Calculated properties

compound, symmetry, theory, result
TaRhSn, F-43m, HSE06 with spin-orbit coupling, "HSE06 band gap including spin–orbit coupling 1.45 eV; E_inv (HSE06, negative for inverted bands) 1.79 eV"
CuMnF4, P2_1/c, hybrid DFT (HSE06), calculated Eg (direct) 3.20 eV; crystallographic density Dx 4.29 g/cm^3
Co2O(PO4), C2/c, r2SCAN+U, magnetization M 0.0 Bohr magnetons per atom
La2Si2O7, C2/m, hybrid DFT (HSE06), calculated bandgap energy 6.2 eV